First-principles data

| crystal | symmetry | case | method | average volume per atom [Å^3/atom] |
|---|---|---|---|---|
| Ag1 Au1 Pd2 Sc2 | Amm2 | - | r²SCAN-L | 17.9 |
| Ga1 Mn1 Rh2 | Fm-3m | -0.75% uniaxial strain along [001] | HSE06 | 13.8 |